Simulation summary

| crystal | symmetry | lab value | method | result |
|---|---|---|---|---|
| MgRh4Sn2 | R-3m | - | r2SCAN meta-GGA | plasma frequency 5.19 eV; √⟨v_F²⟩ 6.83 ×10⁵ m/s; ρλ 12.9 ×10⁻¹⁶ Ω m²; ħω_p,min 4.90 eV; highest plasma frequency ωp in any direction 5.33 eV; resistivity × MFP along the best axis 12.4 ×10⁻¹⁶ Ω m² |
| C9H7N3OS | P-1 | - | r2SCAN+rVV10 | zz component of the O electric-field-gradient tensor in its principal axis system -14.2 ×10²¹ V/m²; asymmetry parameter of the electric field gradient at O 0.29; size of the O NMR quadrupolar coupling CQ 8.78 MHz; highest ν_NQR(O) 2.59 MHz; zz component of the S electric-field-gradient tensor in its principal axis system -18.8 ×10²¹ V/m²; asymmetry parameter of the electric field gradient at S 0.96 |
| Sc2CoSi3 | No. 8 | - | r2SCAN meta-GGA | average QTAIM charge of Sc 1.51 e; average QTAIM charge of Co -1.07 e; average QTAIM charge of Si -0.65 e |
| CaNiGe2O6 | No. 14 | - | r2SCAN+U | zz component of the Ca electric-field-gradient tensor in its principal axis system -3.66 ×10²¹ V/m²; asymmetry parameter of the electric field gradient at Ca 0.12; size of the Ca NMR quadrupolar coupling CQ 3.62 MHz; highest ν_NQR(Ca) 0.774 MHz; zz component of the Ni electric-field-gradient tensor in its principal axis system 4.27 ×10²¹ V/m²; asymmetry parameter of the electric field gradient at Ni 0.65 |
| chromium ferrite | No. 76 | - | r2SCAN+U | VB effective density of states at 300 K 2e+21 cm⁻³; splitting between the top valence band and the next same-spin band 0.00 eV; absolute VBM↑–VBM↓ separation 0.70 eV |
| potassium hydrogen phosphoramidate | No. 14 | - | r2SCAN meta-GGA | elastic constant C46 1.0 GPa |
| SrCu3Se3 | No. 148 | - | r2SCAN meta-GGA | unscreened free-carrier plasma energy ħω_p 2.15 eV; lowest bare plasma energy over all polarisations 1.50 eV; energy of the lowest-lying plasmon 1.46 eV; width Δ(ħω) of the transparency band above the plasmon 0.42 eV; total solar absorptance of an opaque surface 69 %; daylight transmission at 10 nm thickness 86 % |
| hohmannite (Fe2O(SO4)2·8H2O) | - | density = 2.2 g/cm³ (hohmannite) | r2SCAN+U+rVV10 | E_hull 4 meV/atom; ρ_calc 2.35 g cm⁻³ |
| C5H7N3O3 | No. 14 | - | r2SCAN+rVV10 | H–N nearest-neighbor distance 1.01 angstrom; C–H nearest-neighbor distance 1.08 angstrom; O–N nearest-neighbor distance 1.24 angstrom; C–N nearest-neighbor distance 1.33 angstrom |
| RbAsSe2 | No. 15 | - | r2SCAN+rVV10 | elastic constant C11 26.6 GPa; elastic constant C12 9.0 GPa; elastic constant C13 11.0 GPa; elastic constant C22 28.0 GPa; elastic constant C23 11.4 GPa; elastic constant C33 25.9 GPa |
| Ba2MgSbO6 | R-3m | - | r2SCAN meta-GGA | E_form -2.40 eV per atom |
| La2Ni3AlSi4 | No. 115 | - | r2SCAN meta-GGA | electron occupation of the 5d subshell per lanthanum atom 2.4; mean energy of the filled lanthanum 5d states measured from the Fermi level -2.93 eV; electron occupation of the 4f subshell per lanthanum atom 0.2; mean energy of the filled lanthanum 4f states measured from the Fermi level -1.96 eV; electron occupation of the 3d subshell per nickel atom 8.9; mean energy of the filled nickel 3d states measured from the Fermi level -2.18 eV |
| Ca3GaAlSi2 | Imm2 | - | r2SCAN meta-GGA | CIELAB lightness L* 72; CIELAB a* -1; b* -1; C* 2 |
| CoIr | No. 59 | - | r2SCAN meta-GGA | elastic constant C44 89.3 GPa; elastic constant C55 121 GPa; elastic constant C66 152 GPa |
| SrZn2Ga3 | P6/mmm | - | r2SCAN meta-GGA | calculated VBM–CBM gap 0.00 eV |
| Bi2SbTe | R-3m | - | r2SCAN+rVV10 | electronic density of states at the Fermi level N(EF) 0.73 per eV per atom |